Calculated properties

* (Zn, Zr) co-doped layered hexagonal AlN with 8.33% Zn and 8.33% Zr on the cation sites, layers held flat, in-plane cell vectors of the wurtzite phase's (0001) plane scaled by -1% biaxial strain, one special quasi-random Al$_{40}$Zn$_{4}$Zr$_{4}$N$_{48}$ cell: DFT-LDA (remark: not checked against measurements) energy relative to the wurtzite film 401.1 meV per formula unit